One Xe atom in hydrogenated amorphous silicon nitride (SiN:H) with 20% H (modelled as Si44N62H26) was studied in PBE0-D3(BJ) on r2SCAN+rVV10 geometries (remark: not checked against measurements; the glass is a bond-switching model), where its median permeation barrier over 5 cells (highest point on the lowest-barrier path through the glass, relative to the free gas) equals 5.40 eV.
the gas-phase dissociation Me-amd → CH3NC(CH3)NCH2 + H (parent molecule: the neutral radical of the N,N'-dimethylacetamidinato ligand) was studied in PBE0-D3(BJ)//ωB97X-D3(BJ) (remark: not checked against measurements), where its bond cleavage energy at 0 K equals 1.87 eV.
A surface O atom (bonded to Si, and to Zr of the adsorbate; 0.3 Å below the adsorbate-free surface's top heavy atom) beside the adsorbed product of the step O-Zr(NMe2)3* → O-ZrH(NMe2)2* + MeN=CH2 (earlier: Zr(NMe2)4 binds at O-H and loses NMe2 as HNMe2) on α-cristobalite SiO<sub>2</sub> (101) with silanol number α<sub>OH</sub> = 4.9 nm⁻² (single silanols) (surface concentration Γ = 0.61 nm⁻²) was studied in r2SCAN on r2SCAN+rVV10 geometries (remark: the product may have lower forms), where its initial-state Bader charge of O (no core hole) equals -1.49 e and its q<sub>Bader</sub>(O) with the core hole (hole charge included) equals -0.85 e.
Within TASK on r2SCAN geometries, SiC (polytype 4H, P63mc) with 7.6×10²⁰ cm⁻³ of P impurities at 1.56% occupancy of the C sublattice (neutral dopant in a periodic supercell, hexagonal site with 4 Si neighbors, undoped r2SCAN lattice parameters, 3m site symmetry, without SOC) (remark: not checked against measurements; another form is close in energy, and other methods may prefer it) is found to have a band velocity renormalization v/v<sub>undoped</sub> at the Fermi surface (corrected for Brillouin-zone folding) of 1.01, an unfolded spectral weight at the Fermi wave vector k<sub>F</sub> of 98 %, a P band character at E<sub>F</sub> of 2.2 % and a contribution of the replaced host atom to the band at the Fermi surface before doping of 0.3 %.
Within HSE, Ta replacing Si (Ta<sub>Si</sub>) in 4H-silicon carbide (most favourable atomic arrangement for each defect charge) (remark: not checked against measurements) is found to have a change in defect formation energy at -1.5% volumetric strain under hydrostatic deformation, charge state -1, Fermi level at the VBM of 202 meV, a change in defect formation energy at +1.5% volumetric strain under hydrostatic deformation, charge state -1, Fermi level at the VBM of -197 meV, a strain-induced shift in formation energy under +2% in-plane biaxial strain on (001), q = -1, E<sub>F</sub> = E<sub>VBM</sub> of -762 meV and a change in defect formation energy at +1% strain under uniaxial stress along [100] for charge state -1, most favorable orientation, Fermi level at the VBM of -173 meV.
the asymmetric 44.4° grain boundary (1 -11 5)/(-1 -1 1) (Σ21) in L12 Al3Sc was studied in RPBE (remark: not checked against measurements), where its GB energy equals 0.89 J/m^2.
An In atom (neighbours O at 2.04, 2.11, 2.15, 2.17, 2.24 and 2.25 Å; nearest metal Zn at 2.91 Å; 3.69 Å from the defect) at interstitial H (charge 0; as H on metal; nearest metals Zn at 1.7 Å, In at 1.9 Å, In at 3.4 Å, In at 3.5 Å and Zn at 3.6 Å) in amorphous 3:1:1 indium-gallium-zinc oxide was studied in r²SCAN (remark: a learned potential made the glass; the structure isn't a minimum in HSE06; this method's Ga and In couplings were 30 to 70% too small in two measured radicals; the isotropic part lacks core polarization; this form is never the stable one in HSE06), where its isotropic hyperfine interaction with the indium-115 nucleus equals -59.0 MHz, its ¹¹⁵In hyperfine coupling tensor principal component (smallest in magnitude) equals -57.9 MHz, its principal value of A(¹¹⁵In) with the second-largest magnitude equals -58.7 MHz and its largest-magnitude principal value of the ¹¹⁵In hyperfine tensor equals -60.5 MHz.
interstitial O in amorphous In-Ga-O with an In/Ga atomic ratio of 3/1 (peroxo species when q = 0, r(O–In) = 2.23, 2.24 Å and, for the partner atom, r(O′–In) = 2.07, 2.17 Å) was studied in DD-PBE0 (remark: a learned potential made the glass; not checked against measurements, and a related check on crystals missed; one site in one model), where its trap depth E<sub>c</sub> − E<sub>t</sub> (0/2-) equals 1.00 eV and its trap level E<sub>t</sub> − E<sub>v</sub> (0/2-) equals 2.02 eV.
The etch reaction MgCl2(s) + 2 NH3(g) → MgCl2(NH3)2(g) of bulk MgCl2 in R-3m was studied in ωB97M-V//r2SCAN+rVV10 (remark: only r2SCAN+rVV10 has a lab check's verdict), where its overall ΔE per removed atom equals 0.34 eV.
A Ga atom (bonded to 4 O; to 5 O without the defect; 2.43 Å from the defect) at interstitial H (charge +1; as a hydroxyl; nearest metals Ga at 2.4 Å, Ga at 2.5 Å, Ga at 2.6 Å, Ga at 2.7 Å and Ga at 3.2 Å) in non-crystalline Ga<sub>2</sub>O<sub>3</sub> was studied in r²SCAN (remark: not checked against measurements; a learned potential made the glass; without the cell's charged background, about 0.2 eV higher per unit of positive charge; with the core hole its sign may differ), where its Ga 1s binding energy shift in the initial-state approximation, relative to the Ga mean in the pristine film equals 0.37 eV and its initial-state contribution to the Ga 1s binding energy shift, referenced to the same atom with no defect present equals 0.26 eV.
the fourth intermediate in the aqueous cleavage of the Si-N bond of Si(NHSiH3)2(OH)-NHSiH3 (a cluster model of silicon nitride) by HF with H3PO4 (3 further explicit waters, etchant at 1 mol/L, its parts already together, associative path; at this point: adduct) was studied in ωB97M-V/SMD//B3LYP-D4, where its Wiberg bond index of the Si–N bond to the leaving group equals 0.65, its intrinsic atomic orbital (IAO) charge on the Si center equals 1.76 e, its IAO charge on the leaving N equals -1.18 e and its Si–F Wiberg index for the newly created bond equals 0.47.
Within RPBE//rev-vdW-DF2, the reaction Mo(N(CH3)2)* → Mo(CH3NCH2)* + H* on Si-terminated tetragonal MoSi2(112) (remark: the barrier may be too low, as DFT didn't follow the whole path) is found to have an activation barrier relative to the adsorbed reactant of 0.61 eV.
Within r2SCAN+rVV10, one Pd adatom on free-standing monolayer 1H-MoS<sub>2</sub> with three vacant S columns around one ring (initial adsorption site, periodic layer of 75 atoms per supercell) is found to have an absolute HOMO level on the vacuum scale, atom side of -5.71 eV and an E<sub>LUMO</sub> − E<sub>vac</sub> (atom side) of -5.37 eV.
Within rev-vdW-DF2//r2SCAN+rVV10, HfCl4 adsorbed on a full inhibitor layer of butylphosphonic acid (bound by BuPO3H2 + OH* → PC4H10O3* + H2O; 3.4 per nm²), less one molecule per cell, on a-TiO<sub>2</sub> with a surface OH coverage of 4.1 per nm² (simulation cell cross-section 1.46 nm²) (remark: not checked against measurements; a better pose may have been missed; one patch of a glass that a learned potential made; the reference layer relaxed to a lower form) is found to have a molecular adsorption energy (negative if bound) of -1.17 eV.
Within PBE0-D3(BJ)//ωB97X-D3(BJ), the gas-phase AlH(CH<sub>3</sub>)<sub>2</sub>···Al(C<sub>2</sub>H<sub>5</sub>)<sub>3</sub> adduct formed prior to ligand exchange to AlH(C<sub>2</sub>H<sub>5</sub>)(CH<sub>3</sub>) and Al(C<sub>2</sub>H<sub>5</sub>)<sub>2</sub>(CH<sub>3</sub>) (S = 0) (remark: not checked against measurements) is found to have a ΔH(298 K) relative to separated reactants of -127.6 kJ mol⁻¹.
Within HSE06 on r2SCAN geometries, an O atom (bonded to 4 In at 2.10 to 2.39 Å) in non-crystalline In<sub>2</sub>O<sub>3</sub> (quenched sample no. 3, free of defects) (remark: such values missed their lab check; a learned potential made the glass) is found to have a C_Q (e²qQ/h) of ¹⁷O of 2.93 MHz.
Sc-substituted rutile TiO<sub>2</sub> with interstitial hydrogen (8-f.u. supercell, 1 Sc_Ti, 1 H_i) (most stable of the configurations tested, unstressed P1 structure, axes as in ideal rutile with a ≤ b) was studied in GGA-PBEsol (remark: not checked against measurements; undoped rutile TiO2 comes out much too soft; includes local shifts around the defects), where its mean Ti polar displacement along the a axis equals 0.061 Å, its average b-axis polar displacement of titanium atoms equals 0.013 Å, its mean Ti polar displacement along the c axis equals 0.002 Å and its polarization P from ionic displacements and formal charges equals 10.6 μC cm⁻².
an O vacancy with added H and F near the interface of amorphous HfO2 on amorphous InGa3Zn2O8 (0.7 Å into the amorphous InGa3Zn2O8 from interface 1) was studied in HSE (remark: one site in one model; the passivant doesn't stay bonded at the defect; this method missed its lab check), where its Fermi contact coupling of 69Ga at the atom carrying the most spin, charge state +1 equals 1223.8 MHz.
Within CCSD(T)//ωB97X-D3(BJ), gaseous CrOCl (name: chlorooxochromium) (remark: not checked against measurements; spin-contaminated) is found to have an anion vertical electron detachment energy (VEDE) of 2.13 eV.
Within r2SCAN on r2SCAN+rVV10 geometries, a surface Ru atom (bonded to 2 O and 9 Ru, and to Ti of the adsorbate; 1.3 Å below the adsorbate-free surface's top heavy atom) beside the adsorbed product of the step TiCl4 → TiCl3* + Cl* on (2×2)-O_hcp/Ru(0001) at θ_O = 0.25 (surface concentration Γ = 0.99 nm⁻²) (remark: the product may have lower forms) is found to have an initial-state Bader charge of Ru (no core hole) of 0.24 e and a q<sub>Bader</sub>(Ru) with the core hole (hole charge included) of -0.07 e.
Within rev-vdW-DF2, the reaction Ti(CH<sub>3</sub>)Cl<sub>3</sub>* + H* → Ti(CH<sub>3</sub>)Cl<sub>2</sub>* + HCl* on Si-terminated C54-TiSi<sub>2</sub>(111) (remark: this method missed its lab check) is found to have an E<sub>a</sub> relative to separately adsorbed reactants of 1.54 eV.
HN(CH<sub>3</sub>)<sub>2</sub>* dissociation to N(CH<sub>3</sub>)<sub>2</sub>* + H* on the (110) face of the γ phase of TiAl, Al-terminated was studied in RPBE//rev-vdW-DF2 (remark: not checked against measurements), where its reaction energy with each species adsorbed separately equals -0.08 eV.
An O atom (bonded to 1 Ga and 3 Zn; 3.69 Å from the defect) at interstitial H (charge +1; as a hydroxyl; nearest metals Zn at 2.5 Å, Zn at 2.5 Å, Zn at 2.5 Å, Zn at 2.9 Å and Ga at 2.9 Å) in a-GaZnO (Ga:Zn = 1:2) was studied in r²SCAN (remark: such values missed their lab check; a learned potential made the glass), where its C_Q (e²qQ/h) of ¹⁷O equals 3.28 MHz and its EFG asymmetry parameter η equals 0.56.
gaseous WCp(CO)(NO)⁻ (doublet, anion of: carbonyl(cyclopentadienyl)(nitrosyl)tungsten) was studied in ωB97X-D3(BJ), where its Hirshfeld ρ<sub>s</sub>(CO ligand) equals 0.01 and its Hirshfeld spin population on the nitrosyl ligand equals -0.09.
Within HSE06 on r2SCAN geometries, a Zn atom (bonded to 4 O at 1.89 to 2.04 Å) in amorphous 5:1:6 indium-gallium-zinc oxide (quenched sample no. 1, free of defects) (remark: such values missed their lab check; a learned potential made the glass) is found to have a ⁶⁷Zn quadrupolar coupling constant C_Q of -24.5 MHz.
NiBe in Pm-3m (r2SCAN structure) was studied in GGA-PBEsol (remark: the lattice has imaginary phonons at 295 K in one or more functionals), where its Sharvin conductance per unit area through the (001) plane equals 1.05 ×10¹⁵ S/m², its Sharvin conductance per unit area through the (110) plane equals 1.03 ×10¹⁵ S/m² and its Sharvin conductance per unit area through the (111) plane equals 1.07 ×10¹⁵ S/m².
Within CCSD(T)//ωB97X-D3(BJ), the InH + Cl channel of gas-phase InHCl dissociation (remark: not checked against measurements) is found to have a bond cleavage energy at 0 K of 2.62 eV.
a single W adatom on Si(111), with one Cl on each top Si atom was studied in HSE06//r2SCAN+rVV10 (remark: the same calculation in r2SCAN+rVV10 missed its lab check on barriers; assumes that the spin changes freely along the path), where its surface migration energy by the hopping mechanism, easiest direction equals 1.951 eV.
A random distribution of nitrogen vacancies in Ta<sub>2</sub>N (ditantalum nitride) in P-3m1 (mean over directions with stationary atoms, defect-to-lattice-site ratio 12.1:100, or 36% of the nitrogen positions) was studied in r2SCAN + Kubo-Greenwood on PBEsol geometries (remark: not checked against measurements; a cell changed shape, which a film might not allow), where its residual resistivity ρ<sub>0</sub> equals 128 uOhm cm and its residual resistivity per unit defect concentration equals 11 μΩ cm per % of sites.
BaCu in P6<sub>3</sub>/mmc (r²SCAN geometry) was studied in HSE06 + Boltzmann transport with a constant mean free path (remark: not checked against measurements; without dispersion, so weakly bound layers or chains may lie too far apart), where its transverse ordinary magnetoresistance Δρ/ρ<sub>0</sub> (three-axis mean, B × mean free path = 100 T·nm) equals 4.6 %, its transverse ordinary magnetoresistance Δρ/ρ<sub>0</sub> (three-axis mean, B × mean free path = 1000 T·nm) equals 88 %, its longitudinal orbital magnetoresistance Δρ/ρ at Bℓ = 100 T nm, averaged over three axes equals 2.2 % and its longitudinal orbital magnetoresistance Δρ/ρ at Bℓ = 1000 T nm, averaged over three axes equals 26 %.
Within r2SCAN+rVV10//rev-vdW-DF2, the reaction Hf(NH3)Br4* → Hf(NH3)Br3* + Br* on Hf/N-terminated HfN(100) (remark: this method puts whole depositions too far uphill; the program warned about an electronic state) is found to have a reaction energy with each species adsorbed separately of 0.53 eV.
gaseous GeCl3(OSiMe3) was studied in PBE0-D3(BJ), where its molecular dipole equals 2.20 D, its HOMO energy level equals -8.50 eV, its calculated E<sub>LUMO</sub> − E<sub>HOMO</sub> equals 6.69 eV, its zero point energy equals 315.1 kJ mol⁻¹, its S⦵(298 K) equals 516 J/(mol K) and its harmonic wavenumber of the most intense infrared absorption equals 968 cm⁻¹.